With r2SCAN on r2SCAN+rVV10 geometries, we obtain for a surface Ir atom (bonded to 9 Ir, and to Cl and Si of the adsorbate; 0.1 Å above the adsorbate-free surface's top heavy atom) beside reacted Si2Cl6 (split into Cl2Si (on Ir), Cl3Si (on Ir) and Cl (on Ir)) on clean Ir(111) (coverage = 0.98/nm2) (remark: other products may be lower) a ground-state q_Bader(Ir) of 0.04 e and a Bader atomic charge q(Ir) in the core-hole final state, hole charge counted of -0.11 e.